monoclinic MgPb3Sn2S6 in C2/m, no. 12, under an applied pressure of 4 GPa
functional: DFT (r2SCAN)
cell volume per atom: 23 Å^3/atom

tetragonal CaFePtSi2 in I-4m2, no. 119
functional: DFT-PBEsol
ΔHf: -0.8 eV per atom

triclinic BaAg2SiS3Se in P1, no. 1
functional: optB88-vdW
cell volume per atom: 25 Å^3/atom

tetragonal SrCa2Ga in P4mm, no. 99
functional: DFT-PBEsol
product of resistivity and electron mean free path, averaged over directions: 20.02 10⁻¹⁶ Ω m²
product of resistivity and electron mean free path in the ab plane: 20.77 10⁻¹⁶ Ω m²
(ρλ)_c: 18.68 10⁻¹⁶ Ω m²
Poisson's ratio from the Hill-averaged bulk and shear moduli: 0.242
speed of sound (longitudinal, polycrystalline): 3.833 km/s
polycrystalline shear wave velocity: 2.237 km/s

tetragonal CuHg2InSe4 in I-42m, no. 121
functional: hybrid DFT (HSE06)
electron effective mass: 0.03 m_e

CaLaIr in I4mm
functional: rMS-RPBEl
remark: doubtful
electronic density of states near the Fermi level (within about 0.2 eV): 0.656 states/eV per atom
mean magnitude of the group velocity on the Fermi surface: 2.384 10⁵ m/s

orthorhombic PdAu5 in Cmmm, no. 65, keeping the NiAu5 lattice
functional: EAM (force field)
remark: without LO-TO splitting
maximum zone-center phonon frequency (no LO-TO splitting): 153 cm⁻¹

tetragonal TaIrNiZn in I-4m2, no. 119
functional: DFT-PBEsol
minimum optical phonon frequency ω_min at the Γ point (imaginary modes negative): 140.5 cm⁻¹

MgPb2SnSe4 in P2/m
functional: DFT (r2SCAN)
cell volume per atom: 27 Å^3/atom

trigonal BaNiZnCl6 in P312, no. 149
functional: hybrid DFT (HSE06)
remark: doubtful
electron effective mass: 4.32 m_e

Y2CoPtB in P4/mmm, -1.5% biaxial strain in the (110) plane
functional: hybrid DFT (HSE06)
cell volume per atom: 18 Å^3/atom

tetragonal LaAlPb in I41md, no. 109
functional: vdW-DF2
electronic density of states near the Fermi level (within about 0.2 eV): 0.409 states/eV per atom

rhombohedral Ba2AuO2Cl in R-3m, no. 166, (11-20)-plane biaxial strain: +1%
functional: N12
calculated lowest direct band-gap energy E_dir: 2.554 eV

rhombohedral perovskite LaCuO3, (10-10)-plane biaxial strain: -1.5%, cell clamped out of plane
functional: hybrid DFT (HSE06)
electronic density of states near the Fermi level (within about 0.2 eV): 0.102 states/eV per atom
energy difference ΔE with respect to the unstrained lattice: -7.076 meV per atom
mean in-plane normal stress in the tension-positive convention: -8.504 GPa

In2Al2NP3 in Pmm2, +3% uniaxial strain along [010]
functional: GFN1-xTB (tight binding)
minimum optical phonon frequency ω_min at the Γ point (imaginary modes negative): 57.75 cm⁻¹

monoclinic TiRu2CN2 in Cm, no. 8, keeping the TiMo2CN2 lattice
functional: hybrid DFT (HSE06)
electronic density of states near the Fermi level (within about 0.2 eV): 0.345 states/eV per atom

tetragonal TiNbZr4Zn6 in I4/mmm, no. 139
functional: r²SCAN+rVV10
remark: doubtful: the cell and its end members may not have kept one structure
formation energy referenced to the P4/mmm phases of TiZr2Zn3 and NbZr2Zn3: 8.018 meV per atom

rhombohedral Ga3Al2AsSb4 in R3m, no. 160
functional: DFT (r2SCAN)
ρ: 4.909 g/cm³
average nearest-neighbor distance ⟨dNN⟩: 2.599 Å
unit cell dimension a: 4.290 Å
unit-cell edge length c: 52.54 Å
average nearest-neighbor distance at the 4-coordinate As site: 2.550 Å

V4TiC4 in I4/m
functional: hybrid DFT (HSE06)
minimum optical phonon frequency ω_min at the Γ point (imaginary modes negative): 222.9 cm⁻¹

monoclinic BiSbS2O6F2 in Pm, no. 6
functional: optPBE-vdW
ΔHf: -1.6 eV per atom

orthorhombic SnGeSTe in Pmn21, no. 31
functional: vdW-DF3-opt1
calculated band gap: 0.4 eV

orthorhombic Y2RuFeZn in Imm2, no. 44
functional: DFT-PBEsol
speed of sound (longitudinal, polycrystalline): 4.606 km/s
polycrystalline shear wave velocity: 2.341 km/s
ΘD (elastic): 294.2 K

rhombohedral GaAlN2 in R3m, no. 160, (0001)-plane biaxial strain: +1.2%
functional: DFT-PBEsol
unit cell dimension a: 3.177 Å
unit-cell edge length c: 30.61 Å
ρ: 4.643 g/cm³
average nearest-neighbor distance ⟨dNN⟩: 1.919 Å
min. Ga–1NN distance: 1.947 Å
maximum distance from Ga to its first-shell neighbors: 1.962 Å

trigonal YAgSeS in P3m1, no. 156
functional: DFT-PBEsol
minimum optical phonon frequency ω_min at the Γ point (imaginary modes negative): 15.57 cm⁻¹
average high-frequency dielectric constant: 8.100
static refractive index n(0) averaged over directions: 2.846
birefringence n∥ − n⊥ relative to the optic axis: -0.052

monoclinic SnTi2Se6 in C2/m, no. 12
functional: DFT (LDA)
cell volume per atom: 22 Å^3/atom

tetragonal InGa2AlP4 in P-42m, no. 111, (001)-plane biaxial strain: -0.5%
functional: PBEsol on HSE06 bands+SOC
orientation-averaged electron mobility at 300 K: 218.7 cm2/V·s
mean μe in the strained plane at 300 K: 190.8 cm2/V·s
electron mobility perpendicular to the strained plane at 300 K: 274.5 cm2/V·s
hole mobility μh at 300 K (averaged over directions): 135.1 cm2/V·s
μh (strain-plane average, 300 K): 135.0 cm2/V·s
out-of-plane hole mobility at 300 K (normal to the strain plane): 135.4 cm2/V·s

cubic ZrTa2 in Fd-3m, no. 227
functional: hybrid DFT (HSE06)
electronic density of states near the Fermi level (within about 0.2 eV): 1.908 states/eV per atom

hexagonal niobium monoselenide (NbSe) in P-6m2, no. 187
functional: OFR2
ΔHf: -0.7 eV per atom

cubic RhRuAl2 in Fm-3m, no. 225
functional: DFT-PBEsol
B0: 218 GPa

trigonal HfTiSnO6 in P312, no. 149, under an applied pressure of 4.5 GPa
functional: optB88-vdW
calculated lowest direct band-gap energy E_dir: 2.617 eV

W3MoC4 in Pmm2
functional: HISS+SOC
electronic density of states near the Fermi level (within about 0.2 eV): 0.088 states/eV per atom

Pb2GeSi7 in Imm2
functional: WC
remark: doubtful: it includes the strain energy of another functional's geometry
ΔHf: 0.2 eV per atom